{"formula": "VAlO3", "sg": "P21/m", "xc": "PBEsol", "remark": "not the ground state", "energy of formation [eV/atom]": -2.5}
{"formula": "Fe2Si", "sg": "P-3m1", "case": "Sn_{Fe} defect (next to 2 Fe and 6 Si), 1 out of 24", "xc": "PBEsol+DMFT", "largest lasting moment of a d shell in the paramagnet [μB]": 2.302, "largest instantaneous moment of a d shell [μB]": 2.573}
{"formula": "Cd5ZnSTe5", "sg": "P3m1", "case": "neutral Cd vacancy (site 4 of 5), 36-atom cell", "xc": "r2SCAN", "mean outward shift of the defect site's first shell of neighbours [Å]": 0.091, "largest shift of a host atom [Å]": 0.368}
{"formula": "AlSb", "sg": "F-43m", "case": "Hg substituting for Al, 1 in 27", "xc": "mBEEF", "remark": "doubtful: it includes the strain energy of another functional's geometry", "substitution energy [eV]": 1.2}